{"compound": "Mn2NbS4", "space_group": "C2/m", "system": "at the lattice parameters of Mn2VS4", "method": "PBEsol+DMFT", "largest long-lived d-shell local moment in the paramagnetic state [μ_B]": 2.164, "largest instantaneous d-shell magnetic moment [μ_B]": 2.718}
{"compound": "ZnCdHg4S2Se4", "space_group": "Cm", "method": "r2SCAN", "shortest S nearest-neighbour distance [Å]": 2.341, "longest S–X distance (X = first-shell neighbor) [Å]": 2.598}
{"compound": "3R-niobium disulfide", "space_group": "R3m", "method": "LDA", "cell volume per atom [Å3/atom]": 18.0}
{"compound": "Co3PdNi2", "space_group": "P2/m", "method": "r2SCAN", "crystal density [g/cm^3]": 9.618, "mean nearest-neighbour distance [Å]": 2.442, "length of lattice vector a [Å]": 4.459, "b lattice parameter [Å]": 2.514, "length of lattice vector c [Å]": 6.174, "conventional unit cell angle β [deg]": 92.15}
{"compound": "Y6As5S", "space_group": "C2/m", "method": "r2SCAN", "cell volume per atom [Å3/atom]": 24.1}
{"compound": "Sr2PtLi", "space_group": "R3m", "method": "HSE06", "cell volume per atom [Å3/atom]": 33.1}
{"compound": "Co6SiSb", "space_group": "P4/mmm", "system": "uniaxial [001] strain of -2.25%", "method": "LDA", "net magnetic moment μ [μB/atom]": 0.18}
{"compound": "Sr3Hg2P4", "space_group": "C2/m", "method": "LDA", "lowest ω_opt(Γ) (< 0 if imaginary) [1/cm]": 59.33}